First-principles data

When Fm-3m ScS(100) on Fm-3m MgSe(100) is calculated with r2SCAN+rVV10 with HSE06 band edges (remark: this method failed a lab check: a barrier's change between two metals on one substrate), the electron barrier is 0.0746 eV and the hole barrier is 2.46 eV.
We ran r2SCAN+rVV10 with HSE06 band edges on cubic ScPt₃(110) on a monoclinic PbTi₃O₇(100) substrate (remark: this method failed a lab check: a barrier's change between two metals on one substrate) and found that its electron barrier is 0.497 eV and its hole barrier is 2.79 eV.
We ran r2SCAN+rVV10 with HSE06 band edges on single-layer SnSe contacted by Zn(101̄0) (remark: this method failed a lab check: a barrier's change between two contacts, against spectra) and found that its electron barrier is 0.762 eV and its hole barrier is 0.783 eV.
When AlSb(001) with a ZrSi overlayer is calculated with r2SCAN with HSE06 band edges (remark: this method failed a lab check: a barrier's change between two contacts on one III–V crystal; this method failed a lab check: a barrier's change between two nitrides or other such compounds on Si or Ge), the electron barrier is 0.964 eV and the hole barrier is 0.607 eV.
We ran r2SCAN+rVV10 with HSE06 band edges on Ir(111) on LiCl(001) (rock salt structure) and found that its electron barrier is 4.49 eV.
When P6/mmm MgB2(0001) on Cmm2 V2MoO8(010) is calculated with r2SCAN+rVV10 with HSE06 band edges (remark: this method failed a lab check: a barrier's change between two metals on one substrate), the electron barrier is -0.190 eV and the hole barrier is 2.14 eV.
When ZnSe(001) with a Cr overlayer is calculated with r2SCAN with HSE06 band edges (remark: this method failed a lab check: a barrier's change between two contacts on one III–V crystal; this method failed a lab check: a barrier's change between two nitrides or other such compounds on Si or Ge), the electron barrier is 1.45 eV and the hole barrier is 0.843 eV. In the lab, Cr on ZnSe shows a Schottky barrier for electrons of 1.26 eV (Cr/Au contact, vapour-phase-grown ZnSe).
We ran r2SCAN+rVV10 with HSE06 band edges on tetragonal Mo₂N(101) on an orthorhombic BiTaO₄(010) substrate (remark: this method failed a lab check: a barrier's change between two metals on one substrate) and found that its electron barrier is 1.34 eV and its hole barrier is 2.87 eV.
When face-centered cubic Al(111) on a NaCl-type KI(110) substrate, lattice match 3 is calculated with r2SCAN+rVV10 with HSE06 band edges (remark: this method failed a lab check: a barrier's change between two metals on one substrate), the electron barrier is 2.16 eV and the hole barrier is 2.55 eV.
We ran r2SCAN with HSE06 band edges on ZnS(110) with an Au overlayer (remark: this method failed a lab check: a barrier's change between two contacts on one III–V crystal; this method failed a lab check: a barrier's change between two nitrides or other such compounds on Si or Ge) and found that its electron barrier is 1.60 eV and its hole barrier is 1.76 eV. As measured, Au on ZnS has a Schottky barrier for electrons of 2 eV (300 K, n-type).
When rhombohedral Bi₃Se₄(0001) on a rhombohedral Al₂O₃(0001) substrate is calculated with r2SCAN+rVV10 with HSE06 band edges (remark: this method failed a lab check: a barrier's change between two metals on one substrate), the electron barrier is 6.26 eV and the hole barrier is 1.93 eV.
When body-centered cubic Ta(100) on a hexagonal CuI(112̄0) substrate, lattice match 2 is calculated with r2SCAN+rVV10 with HSE06 band edges (remark: this method failed a lab check: a barrier's change between two metals on one substrate), the electron barrier is 1.31 eV and the hole barrier is 1.28 eV.
We ran r2SCAN+rVV10 with HSE06 band edges on single-layer SnO contacted by HfSiS (remark: this method failed a lab check: a barrier's change between two contacts, against spectra) and found that its electron barrier is 2.49 eV and its hole barrier is 1.50 eV.
We ran r2SCAN+rVV10 with HSE06 band edges on a film of W(110) on trigonal boria-type B₂O₃(011̄1) and found that its electron barrier is 3.25 eV.
When Im-3m Mo(110) on Pnma YScO3(001), fit 2 is calculated with r2SCAN+rVV10 with HSE06 band edges (remark: this method failed a lab check: a barrier's change between two metals on one substrate), the electron barrier is 2.16 eV and the hole barrier is 4.14 eV.
We ran r2SCAN+rVV10 with HSE06 band edges on body-centered cubic Ta(110) on an orthorhombic BeSiN₂(010) substrate (remark: this method failed a lab check: a barrier's change between two metals on one substrate) and found that its electron barrier is 2.85 eV and its hole barrier is 3.66 eV.
When BP(001) with a Lu₃Si₅ overlayer is calculated with r2SCAN with HSE06 band edges (remark: this method failed a lab check: a barrier's change between two contacts on one III–V crystal; this method failed a lab check: a barrier's change between two nitrides or other such compounds on Si or Ge), the electron barrier is 1.20 eV and the hole barrier is 0.749 eV.
We ran r2SCAN+rVV10 with HSE06 band edges on hexagonal Mg(0001) on an ε-GaSe(0001) substrate (remark: this method failed a lab check: a barrier's change between two metals on one substrate) and found that its electron barrier is 0.276 eV and its hole barrier is 1.50 eV.
When hexagonal Mg(101̄0) on a tetragonal Ba₄As₂O(001) substrate is calculated with r2SCAN+rVV10 with HSE06 band edges (remark: this method failed a lab check: a barrier's change between two metals on one substrate), the electron barrier is -0.00173 eV and the hole barrier is 1.13 eV.
When Ge(110) with a MnSi overlayer is calculated with r2SCAN with HSE06 band edges, the electron barrier is 0.568 eV and the hole barrier is 0.0850 eV.
When amorphous Ca₀.₈Hf₀.₂O₁.₂/GaN is calculated with r2SCAN with hybrid band edges (remark: a learned potential made the glass; this method failed a lab check: barrier for electrons), the electron barrier is 1.35 eV.
When trigonal HfTe₂(0001) on a rhombohedral ZnTiO₃(0001) substrate is calculated with r2SCAN+rVV10 with HSE06 band edges (remark: this method failed a lab check: a barrier's change between two metals on one substrate), the electron barrier is 2.65 eV and the hole barrier is 2.11 eV.
When I41md TaP(101) on Imma Ca3GeO(110) is calculated with r2SCAN+rVV10 with HSE06 band edges (remark: this method failed a lab check: a barrier's change between two metals on one substrate), the electron barrier is 0.404 eV and the hole barrier is 0.206 eV.
When single-layer PtS₂ contacted by Mo(100) is calculated with r2SCAN+rVV10 with HSE06 band edges (remark: the sheet didn't stay whole; this method failed a lab check: a barrier's change between two contacts, against spectra), the electron barrier is 1.57 eV and the hole barrier is 1.08 eV.
When trigonal Sb₂Te(0001) on a pyrochlore-type La₂Zr₂O₇(110) substrate is calculated with r2SCAN+rVV10 with HSE06 band edges (remark: this method failed a lab check: a barrier's change between two metals on one substrate), the electron barrier is 3.19 eV and the hole barrier is 2.35 eV.
We ran r2SCAN+rVV10 with HSE06 band edges on CsCl-type YAg(110) on a cubic TiPtGe(110) substrate (remark: this method failed a lab check: a barrier's change between two metals on one substrate) and found that its electron barrier is 0.985 eV and its hole barrier is 0.519 eV.
We ran r2SCAN+rVV10 with HSE06 band edges on P63/mmc Mo2GaC(0001) on Ibam SiS2(100), fit 2 (remark: this method failed a lab check: a barrier's change between two metals on one substrate) and found that its electron barrier is 2.38 eV and its hole barrier is 1.50 eV.
When amorphous Ba0.8Zr0.2O1.2 on GaN is calculated with r2SCAN with hybrid band edges (remark: a learned potential made the glass; this method failed a lab check: barrier for electrons), the electron barrier is 0.905 eV.
We ran r2SCAN+rVV10 with HSE06 band edges on 3C-Ag(110) on a tetragonal CuGaSe₂(110) substrate (remark: this method failed a lab check: a barrier's change between two metals on one substrate) and found that its electron barrier is 0.650 eV and its hole barrier is 0.714 eV.
When hexagonal Zr(0001) on a tetragonal KN₃(101) substrate, lattice match 2 is calculated with r2SCAN+rVV10 with HSE06 band edges (remark: this method failed a lab check: a barrier's change between two metals on one substrate), the electron barrier is 1.22 eV and the hole barrier is 4.30 eV.
We ran r2SCAN+rVV10 with HSE06 band edges on face-centered cubic Pt(100) on an orthorhombic GeS(100) substrate (remark: this method failed a lab check: a barrier's change between two metals on one substrate) and found that its electron barrier is 0.728 eV and its hole barrier is 0.961 eV.
We ran r2SCAN+rVV10 with HSE06 band edges on single-layer MoSSe (Se side down) contacted by PdBi₂ (remark: this method failed a lab check: a barrier's change between two contacts, against spectra) and found that its electron barrier is 0.494 eV and its hole barrier is 1.45 eV.